Formula; System; Method; Remark; Result
(111) surface of silicon with one H atop every top-layer Si atom; "etch step (*Si)2SiF2 + H2O(g) → (*Si)SiF2(OH) + *SiH (H2O breaking the Si-Si back bond; once the site has reacted with 1 HF), A = 1.15 nm² per surface cell"; r2SCAN+rVV10; this method missed its lab check on barriers; "activation barrier (from the adsorbed state) 1.14 eV; transition-state energy (relative to the separated reactants) 0.91 eV; reverse barrier 1.70 eV; overall barrier (largest rise from any state to a later one) 1.14 eV"
SiO2(101) surface (α-cristobalite) bearing 4.9 OH/nm² as single silanols; "reaction O-Hf(OMe)3* + H2O + H2O → O-Hf(OH)(OMe)2* + MeOH + H2O (co-reactant's ligand exchange; following O-H* + Hf(OMe)4 → O-Hf(OMe)3* + MeOH; the grafted Hf is bonded to one O and one OH of the surface), lateral cell area of 1.63 nm²"; rev-vdW-DF2//r2SCAN+rVV10; "r2SCAN+rVV10 missed its lab check on barriers; a lower path may exist"; "activation barrier (from the adsorbed state) 0.50 eV; transition-state energy (relative to the separated reactants) -1.19 eV; reverse barrier (from the adsorbed products) 0.18 eV; overall barrier (largest rise from any state to a later one, desorption included) 1.72 eV"